DFT results

Task: estimate the rev-vdW-DF2 result for atomic hydrogen adsorbed on the Si-terminated (10-12) surface of TaSi2 with 7.9 preadsorbed nitrogen atoms per nm² (simulation cell of 1.53 nm² in the surface plane) (remark: the surface itself rearranges; the search may have missed a lower arrangement of the layer; may include a further rebuilding of the surface).
Answer: shortest H–Si bond length between adsorbate and surface 1.49 Å